Computed values

the gas-phase dissociative ionization e⁻ + SiMe2(tBu) → SiMe2 + tBu⁺ + 2 e⁻ was studied in PBE0-D3(BJ)//ωB97X-D3(BJ) (remark: not checked against measurements), where its minimum energy thermochemically required for the reaction at 0 K equals 9.07 eV.
the gas-phase dissociative electron attachment e⁻ + AlPhCl2 → AlPhCl + Cl⁻ was studied in r²SCAN-D4//ωB97X-D3(BJ) (remark: not checked against measurements), where its minimum energy thermochemically required for the reaction at 0 K equals 1.48 eV.
Within B2GP-PLYP-D3(BJ)//ωB97X-D3(BJ), the gas-phase dissociative ionization e⁻ + Ta(NtBu)Br3 → Ta(NtBu)Br2 + Br⁺ + 2 e⁻ (remark: not checked against measurements) is found to have a minimum energy thermochemically required for the reaction at 0 K of 16.09 eV.
ScH(OH)⁺ formation from gas-phase ScH$_{2}$(OH) (e⁻ + ScH$_{2}$(OH) → ScH(OH)⁺ + H + 2e⁻) was studied in PBE0-D3(BJ)//ωB97X-D3(BJ) (remark: not checked against measurements), where its minimum energy thermochemically required for the reaction at 0 K equals 9.21 eV.
the reaction TaHF$_{3}$(g) + e⁻ → TaF$_{3}$⁻(g) + H(g) was studied in B2GP-PLYP-D3(BJ)//ωB97X-D3(BJ) (remark: not checked against measurements), where its minimum energy thermochemically required for the reaction at 0 K equals 1.79 eV.
the gas-phase dissociative ionization e⁻ + GaH(NH3) → Ga(NH3)⁺ + H + 2 e⁻ was studied in CCSD(T)//ωB97X-D3(BJ) (remark: not checked against measurements), where its minimum energy thermochemically required for the reaction at 0 K equals 7.82 eV.
dissociative electron ionisation of an isolated FeO(OH) molecule into FeO⁺, neutral OH and 2 outgoing electrons was studied in CCSD(T)//ωB97X-D3(BJ) (remark: not checked against measurements; some of this molecule's thresholds have a large triples correction; a ground state's spin is unsure), where its minimum energy thermochemically required for the reaction at 0 K equals 12.58 eV.
the gas-phase dissociative ionization e⁻ + GeMe3(tBu) → GeMe3 + tBu⁺ + 2 e⁻ was studied in r²SCAN-D4//ωB97X-D3(BJ) (remark: not checked against measurements), where its minimum energy thermochemically required for the reaction at 0 K equals 9.51 eV.
the gas-phase ion-pair formation e⁻ + IrH2F → IrHF⁺ + H⁻ + e⁻ was studied in CCSD(T)//ωB97X-D3(BJ) (remark: not checked against measurements), where its minimum energy thermochemically required for the reaction at 0 K equals 11.88 eV.
the gas-phase dissociative ionization e⁻ + RhCp(CO)(N2) → RhCp(N2) + CO⁺ + 2 e⁻ was studied in PBE0-D3(BJ)//ωB97X-D3(BJ) (remark: not checked against measurements; a ground state's spin is unsure), where its minimum energy thermochemically required for the reaction at 0 K equals 16.24 eV.
the gas-phase dissociative ionization e⁻ + GaH(NH2) → Ga(NH2) + H⁺ + 2 e⁻ was studied in PBE0-D3(BJ)//ωB97X-D3(BJ) (remark: not checked against measurements), where its minimum energy thermochemically required for the reaction at 0 K equals 14.94 eV.
Within ωB97M-V//ωB97X-D3(BJ), the gas-phase electron-impact dissociative ionization Fe(CO)(NO)$_{2}$ + e⁻ → CO⁺ + Fe(NO)$_{2}$ + 2e⁻ (remark: not checked against measurements; spin-contaminated) is found to have a minimum energy thermochemically required for the reaction at 0 K of 15.06 eV.
the electron-impact fragmentation of CoH(CO)$_{4}$ gas into the anion CoH(CO)$_{3}$⁻ and the cation CO⁺ was studied in ωB97M-V//ωB97X-D3(BJ) (remark: not checked against measurements; the double hybrid and the other functionals disagree), where its minimum energy thermochemically required for the reaction at 0 K equals 14.00 eV.
the reaction AlCl(OH)(g) + e⁻ → Al(OH)⁺(g) + Cl⁻(g) + e⁻ was studied in ωB97M-V//ωB97X-D3(BJ) (remark: not checked against measurements), where its minimum energy thermochemically required for the reaction at 0 K equals 8.31 eV.
the reaction SiH$_{2}$(CF$_{3}$)(g) + e⁻ → SiH$_{2}$(g) + CF$_{3}$⁻(g) was studied in ωB97M-V//ωB97X-D3(BJ) (remark: not checked against measurements), where its minimum energy thermochemically required for the reaction at 0 K equals 0.72 eV.
the gas-phase dissociative ionization e⁻ + SnMe3(CH2SiMe3) → SnMe3⁺ + CH2SiMe3 + 2 e⁻ was studied in PBE0-D3(BJ)//ωB97X-D3(BJ) (remark: not checked against measurements), where its minimum energy thermochemically required for the reaction at 0 K equals 9.23 eV.
the gas-phase dissociative electron attachment e⁻ + CoMe(CO) → Co(CO)⁻ + CH3 was studied in B2GP-PLYP-D3(BJ)//ωB97X-D3(BJ) (remark: not checked against measurements), where its minimum energy thermochemically required for the reaction at 0 K equals 2.20 eV.
the gas-phase dissociative ionization e⁻ + In(hfac) → In⁺ + hfac + 2 e⁻ (hfac: hexafluoroacetylacetonato) was studied in B2GP-PLYP-D3(BJ)//ωB97X-D3(BJ) (remark: not checked against measurements), where its minimum energy thermochemically required for the reaction at 0 K equals 10.23 eV.
GeF$_{2}$⁺ formation from gas-phase GeF$_{3}$ (e⁻ + GeF$_{3}$ → GeF$_{2}$⁺ + F + 2e⁻) was studied in PBE0-D3(BJ)//ωB97X-D3(BJ) (remark: not checked against measurements), where its minimum energy thermochemically required for the reaction at 0 K equals 14.27 eV.
Within B2GP-PLYP-D3(BJ)//ωB97X-D3(BJ), the gas-phase dissociative electron attachment e⁻ + CH2=NH → H2CN + H⁻ (parent molecule: methanimine) (remark: not checked against measurements) is found to have a minimum energy thermochemically required for the reaction at 0 K of 3.14 eV.
Within ωB97M-V//ωB97X-D3(BJ), dissociative attachment (e + BaCl → Ba + Cl⁻, gas phase) (remark: not checked against measurements) is found to have a minimum energy thermochemically required for the reaction at 0 K of 0.96 eV.
Within PBE0-D3(BJ)//ωB97X-D3(BJ), the gas-phase ion-pair formation e⁻ + Ir(CO)(NO) → Ir(NO)⁻ + CO⁺ + e⁻ (remark: not checked against measurements) is found to have a minimum energy thermochemically required for the reaction at 0 K of 15.23 eV.
Within PBE0-D3(BJ)//ωB97X-D3(BJ), the gas-phase ion-pair formation e⁻ + Te(OMe)2 → Te(OMe)⁻ + OCH3⁺ (rearranged) + e⁻ (remark: not checked against measurements) is found to have a minimum energy thermochemically required for the reaction at 0 K of 7.73 eV.
the gas-phase dissociative electron attachment e⁻ + SnEt3 → SnEt2⁻ + C2H5 was studied in r²SCAN-D4//ωB97X-D3(BJ) (remark: not checked against measurements), where its minimum energy thermochemically required for the reaction at 0 K equals 0.48 eV.
polar dissociation of [InBr$_{3}$]2(g) into InBr$_{3}$⁺ and InBr$_{3}$⁻ by electron impact was studied in B2GP-PLYP-D3(BJ)//ωB97X-D3(BJ) (remark: not checked against measurements), where its minimum energy thermochemically required for the reaction at 0 K equals 9.07 eV.
the gas-phase ion-pair formation e⁻ + AlCl(OiPr) → AlCl⁻ + OiPr⁺ (rearranged) + e⁻ was studied in PBE0-D3(BJ)//ωB97X-D3(BJ) (remark: not checked against measurements), where its minimum energy thermochemically required for the reaction at 0 K equals 8.22 eV.
the gas-phase dissociative ionization e⁻ + PEt3 → PEt2⁺ + C2H5 + 2 e⁻ was studied in r²SCAN-D4//ωB97X-D3(BJ) (remark: not checked against measurements), where its minimum energy thermochemically required for the reaction at 0 K equals 10.13 eV.
Within PBE0-D3(BJ)//ωB97X-D3(BJ), the reaction CFI(g) + e⁻ → CF⁻(g) + I(g) (remark: not checked against measurements) is found to have a minimum energy thermochemically required for the reaction at 0 K of 1.45 eV.
the gas-phase dissociative ionization e⁻ + TaCl4(OPh) → TaCl3(OPh) + Cl⁺ + 2 e⁻ was studied in PBE0-D3(BJ)//ωB97X-D3(BJ) (remark: not checked against measurements), where its minimum energy thermochemically required for the reaction at 0 K equals 16.88 eV.
the gas-phase dissociative electron attachment e⁻ + ZrCp(OH)2 → Zr(OH)2⁻ + Cp was studied in ωB97M-V//ωB97X-D3(BJ) (remark: not checked against measurements), where its minimum energy thermochemically required for the reaction at 0 K equals 4.01 eV.
Within CCSD(T)//ωB97X-D3(BJ), dissociative electron attachment to gas-phase GeH$_{2}$(CF$_{3}$) yielding H⁻ and GeH(CF$_{3}$) (remark: not checked against measurements) is found to have a minimum energy thermochemically required for the reaction at 0 K of 1.59 eV.
Within B2GP-PLYP-D3(BJ)//ωB97X-D3(BJ), the gas-phase dissociative electron attachment e⁻ + AlHEt → AlH + C2H5⁻ (remark: not checked against measurements) is found to have a minimum energy thermochemically required for the reaction at 0 K of 2.06 eV.